First-principles data

## missing Al atom near the interface of amorphous Al$_2$O$_3$ with amorphous InGaZnO$_4$, z = 1.8 Å into amorphous Al$_2$O$_3$, with z = 0 at interface 1
HSE06 results
remark: one site in one model; a metastable level; includes a wider rearrangement of the stack; this method missed its lab check
(-1/-2) charge transition level above the VBM of amorphous InGaZnO$_4$: 1.58 eV
(-2/-3) charge transition level above the VBM of amorphous InGaZnO$_4$: 1.02 eV

## interstitial In near the interface in model 2 of a-SiO$_2$ on a-InGaZnO$_4$, 0.6 Å from interface 1 in a-SiO$_2$, bonded to 6 O for q = +3 and to 6 O for q = +1
r²SCAN results
remark: one site in one model; one charge is only metastable; includes a wider rearrangement of the stack; not converged with the cell's size; the same calculation in HSE06 missed its lab check
(+3/+2) charge transition level above the VBM of amorphous InGaZnO$_4$: 2.28 eV
(+3/+1) charge transition level above the VBM of amorphous InGaZnO$_4$: 1.61 eV